When a Be-for-Ga substitution in ZnInGaO4 (indium gallium zinc oxide) (space group No. 160) (ordered model, q = +1) is calculated with GGA-PBEsol, the separation between beryllium and its 5th closest neighboring oxygen atom is 2.43 Å and the Be–O stretching force constant for the 5th nearest O atom is 0.7 eV/Å².
We ran a mean-field microkinetic model on optB88-vdW//rev-vdW-DF2 (worse than guessing on published processes) on thermal ALD of Cu on Cu(111) from Cu(P(CH3)3)Cp, then chd (doses: 10 Pa for 2 s then 100 Pa for 10 s, with 5 s purges, chd: 1,3-cyclohexadiene) (remark: this model missed its lab check; the precursor already loosens a ligand as it lands; the model has no sink for the precursor's carbon, so any that stays limits growth; no growth of Cu, with solid C favoured; that may be false, as this functional puts deposition too far uphill; not yet steady) and found that its net Cu deposition per ALD cycle at 400 °C is 0.00 atoms/nm².